Computed values

DFT-PBEsol gives Cu9Sn2Rh (Immm) a V/N of 13.2 Å³ per atom.
DFT-PBEsol predicts that Sc2ZrN2 (R-3m) has a bulk modulus B of 139 GPa.
DFT (LDA) gives LiBaTlSb2 (lithium barium thallium antimonide) (I-4m2, No. 119) a V/N of 28.8 Å³ per atom.
DFT-PBEsol gives Cu2 Ge1 Mg1 Te4 (I-4, No. 82) a lowest zone-center optical phonon frequency (negative if imaginary) of 48.56 cm^-1.